Compound & Functional & Remark & Thermochemical threshold E$_{th}$(0 K) [eV] \\
\hline
the gas-phase dissociative electron attachment e⁻ + PbF → Pb + F⁻ & B2GP-PLYP-D3(BJ)//ωB97X-D3(BJ) & not checked against measurements; an atom's spin-orbit lowering may be too small & 0.76 \\
ZrCl$_{3}$⁻ formation through loss of neutral SiCl$_{3}$ in DEA to gaseous Zr(SiCl$_{3}$)Cl$_{3}$ & ωB97M-V//ωB97X-D3(BJ) & not checked against measurements; a ground state's spin is unsure & 1.03 \\
electron-impact cracking of IrF$_{2}$ gas to IrF⁺ + F + 2e⁻ & CCSD(T)//ωB97X-D3(BJ) & not checked against measurements & 14.25 \\
gas-phase dissociative ionization e⁻ + Si(nPr)Cl3 → Si(nPr)Cl2 + Cl⁺ + 2 e⁻ & CCSD(T)//ωB97X-D3(BJ) & not checked against measurements & 17.70 \\
gas-phase dissociative electron attachment e⁻ + ZrCl2(OMe) → ZrCl(OMe) + Cl⁻ & PBE0-D3(BJ)//ωB97X-D3(BJ) & not checked against measurements; a ground state's spin is unsure & 1.80 \\
gas-phase ion-pair formation e⁻ + GaMe2(NMe2) → GaMe(NMe2)⁺ + CH3⁻ + e⁻ & ωB97M-V//ωB97X-D3(BJ) & not checked against measurements & 9.33 \\
gas-phase ion-pair formation e⁻ + SiMe(OH) → Si(OH)⁺ + CH3⁻ + e⁻ & B2GP-PLYP-D3(BJ)//ωB97X-D3(BJ) & not checked against measurements & 9.71 \\
H⁻ formation from gaseous SiH$_{2}$I by electron-induced ion-pair dissociation, leaving SiHI⁺ & CCSD(T)//ωB97X-D3(BJ) & not checked against measurements & 10.54 \\